Q: What does r²SCAN give for an In atom (neighbours O at 2.08, 2.09 and 2.16 Å; nearest metal Ga at 3.32 Å; 2.11 Å from the defect) with the most spin in its sphere at an O vacancy (charge +1; the missing O was bonded to 2 In and 1 Zn; nearest metals In at 2.1 Å, Zn at 2.5 Å, In at 2.5 Å, Ga at 3.1 Å and Ga at 3.6 Å) in low-density a-InGaZnO4 model with ρ = 4.75 g·cm⁻³ (remark: a learned potential made the glass; this form is never the stable one in HSE06)?
A: The local s spin magnetization inside the PAW sphere is 0.164 electrons, the p spin population ρp inside the atom's PAW sphere is 0.090 electrons and the d contribution to the atomic spin moment inside the PAW sphere is 0.000 electrons.

Q: What does RPBE//r2SCAN+rVV10 give for the reaction O-H* + O-SiHCl2* → (O)2SiHCl* + HCl (later ligand exchange; following O-H* + SiHCl3 → O-SiHCl2* + HCl; the grafted Si is bonded to one O of the surface) on non-crystalline SiO2 with 4.1 surface OH per nm² (1.45 nm² simulation cell) (remark: not checked against measurements; one patch of a glass that a learned potential made)?
A: The overall reaction energy, products separated is 0.14 eV, the reaction energy to the adsorbed products, before desorption is 0.10 eV and the energy needed to release the adsorbed product into the gas phase is 0.05 eV.

Q: What does transition-state theory on optB88-vdW//r2SCAN+rVV10 give for the reaction Ru(dmbd)(CO)3 → Ru(dmbd)(CO)2* + CO* (Ru(dmbd)(CO)3 = tricarbonyl(2,3-dimethylbutadiene)ruthenium) at a full inhibitor layer of acetic acid (bound by AcOH → C2H3O2* + ½ H2; 7.6 per nm²), less one molecule per cell, on clean Ru(0001) (1.57 nm² supercell, gas pressure 10 Pa) (remark: not checked against measurements; a higher saddle may lie on the way; from a constrained structure, not a true saddle; the inhibitors move aside, over an unknown barrier; with estimated vibrations)?
A: The log10 of the first-order rate constant for reaction of the adsorbed species, in s⁻¹, at 250 °C is -12.1.